At the transition-state theory on r²SCAN+rVV10 (no better than guessing on published processes) level, the initial uptake of HfCl4 with no inhibitor on clean Cu(111) vs. amorphous InGaZnO4 with 6.9 OH/nm² (precursor at 10 Pa) (remark: this method missed its lab check on sticking probabilities; first steps on ideal surfaces, not a film's selectivity; one patch of a glass that a learned potential made; the limits are for a further step that takes 1 s or no time; the slab has a lower form; this approach missed its lab check on selectivity; uptake on InGaZnO4 may be too high) shows a lower limit of log10 of the uptake rate on Cu(111) over that on InGaZnO4 (150 °C) of -3.0, a lower limit of log10 of the uptake rate on Cu(111) over that on InGaZnO4 (250 °C) of -5.5, a lower limit of log10 of the uptake rate on Cu(111) over that on InGaZnO4 (350 °C) of -7.2, a upper limit of log10 of the uptake rate on Cu(111) over that on InGaZnO4 (150 °C) of 0.0, a upper limit of log10 of the uptake rate on Cu(111) over that on InGaZnO4 (250 °C) of 0.0 and a upper limit of log10 of the uptake rate on Cu(111) over that on InGaZnO4 (350 °C) of 0.0.